tetragonal Cu2ThSi2(100) surface (space group I4/mmm), thickness t = 8.2 Å | DFT (r2SCAN) | γ_surf: 1.73 J m⁻²
trigonal Te(10-11) surface (space group P3121), thickness t = 11.6 Å | revTPSS (remark: doubtful: it includes the strain energy of another functional's geometry) | γ_surf: 0.47 J m⁻²
tetragonal Al4Sr(100) surface (space group I4/mmm), thickness t = 6.6 Å | PBE+D3 (remark: doubtful: it includes the strain energy of another functional's geometry) | γ_surf: 1.02 J m⁻²
monoclinic Al2Sc3N5(100) surface (space group C2/m), thickness t = 13.2 Å | PET-OMAD-S (machine-learned potential) | γ_surf: 2.98 J m⁻²
chalcopyrite AgGaS2 (space group I-42d), (110) surface, 6.0 Å film | DFT (r2SCAN) | γ_surf: 0.48 J m⁻²
orthorhombic GeSiO4(010) surface (space group P21212), thickness t = 4.7 Å | DFT-PBE (remark: doubtful) | γ_surf: 0.51 J m⁻²
tetragonal Ni2La3B2N3(100) surface (space group I4/mmm), thickness t = 5.6 Å | PET-OMat-S (machine-learned potential) | γ_surf: 1.40 J m⁻²
cubic LaAg2Mg(110) surface (space group Fm-3m), thickness t = 10.1 Å | DFT-PBEsol | γ_surf: 0.86 J m⁻²